HfSnS4 in Imma by LDA => calculated band gap 0.19 eV
rhombohedral ordered In0.5Ga0.5Se in R3m, #160, two-dimensional crystal, 1 layer by PBE0@PBE => calculated band gap 3.02 eV
monoclinic La2ScInO6 in P21/c, #14 by PBE => calculated band gap 3.53 eV
monoclinic Si2GeC (010) in Cm, #8, 3.4 Å film by optB88-vdW => calculated band gap 0.91 eV